Q: What does r²SCAN give for RhLiS2 (P-3m1)?
A: The softest optical mode frequency at q = 0 (negative if unstable) is 178.3 1/cm, the average high-frequency dielectric constant is 11.67 and the direction-averaged n(0) is 3.416.

Task: estimate the HSE06 result for Cu2Sc2Ba3O5Se2 (I4/mmm).
Answer: softest optical mode frequency at q = 0 (negative if unstable) 48.97 1/cm

Task: estimate the PBEsol result for Cd2Rb2SSe2 (C2/m).
Answer: softest optical mode frequency at q = 0 (negative if unstable) 27.39 1/cm

Task: estimate the r²SCAN result for TlAlPAs (R3m) (on the lattice of InAlPAs).
Answer: softest optical mode frequency at q = 0 (negative if unstable) 30.20 1/cm

Task: estimate the PET-OMat-S+D3(BJ) (machine-learned potential) result for CdSr2Br6 (P-31m) (at 1.5 GPa).
Answer: softest optical mode frequency at q = 0 (negative if unstable) -28.33 1/cm

Q: What does r²SCAN+rVV10 give for TiHf2Te6 (C2/m)?
A: The softest optical mode frequency at q = 0 (negative if unstable) is 44.35 1/cm.

Task: estimate the PET-OMat-S (machine-learned potential) result for GaIn3P2Sb2 (C2/m) (cell parameters taken from In3GaAs2Sb2).
Answer: softest optical mode frequency at q = 0 (negative if unstable) -87.04 1/cm

Task: estimate the rVV10 result for Sn2HfSe6 (R-3) (uniaxial strain ε = +3.6% along [11-20]).
Answer: softest optical mode frequency at q = 0 (negative if unstable) 22.95 1/cm

Task: estimate the SevenNet-l3i5 (machine-learned potential) result for FeV2 (P-3m1) (at 2.5 GPa).
Answer: softest optical mode frequency at q = 0 (negative if unstable) 148.9 1/cm

Q: What does PET-OMAD-S (machine-learned potential) give for Ga4V2Ag (I4/mmm)?
A: The softest optical mode frequency at q = 0 (negative if unstable) is -43.00 1/cm.

Q: What does PET-OMAD-S (machine-learned potential) give for stannite HgCu2GeS4 ((110) in-plane biaxial strain of +1%, no out-of-plane cell relaxation)?
A: The softest optical mode frequency at q = 0 (negative if unstable) is 44.84 1/cm.

Q: What does EAM (force field) give for Pd5Cu (P4/mmm)?
A: The softest optical mode frequency at q = 0 (negative if unstable) is 68.16 1/cm.

Task: estimate the PET-OMat-S (machine-learned potential) result for In5Mg3Ir4 (P-43m).
Answer: softest optical mode frequency at q = 0 (negative if unstable) 62.25 1/cm

Task: estimate the PET-OMat-S (machine-learned potential) result for InAuMg2 (Cmmm).
Answer: softest optical mode frequency at q = 0 (negative if unstable) 17.82 1/cm

Q: What does HSE06 give for Rh4VTa3 (I4/mmm)?
A: The softest optical mode frequency at q = 0 (negative if unstable) is 70.41 1/cm.

Q: What does r²SCAN give for Ga2ZnCoLa (I-4m2)?
A: The softest optical mode frequency at q = 0 (negative if unstable) is 84.38 1/cm.